RuRhSi2 (Cm, monoclinic) / r2SCAN meta-GGA / closest Rh–Si contact distance 2.43 Å / closest Ru–Si contact distance 2.46 Å